{"formula": "isolated neutral La–Ta diatomic system", "case": "lowest electronic state found, head-on collision, vs. center-of-mass energy", "xc": "scalar-relativistic MP2", "remark": "not checked against measurements", "minimum approach distance at an energy of 1000 eV [angstrom]": 0.754}